First-principles data

When ordered InBr0.8I0.2 (space group C2/m, #12) is calculated with DD-PBE0, the computed direct gap E_g,dir is 1.927 eV.